Simulation summary

Formula, Space group, Method, Average volume per atom [Å3/atom]
SnTa4C3Ge2, P3m1, PBEsol, 16.8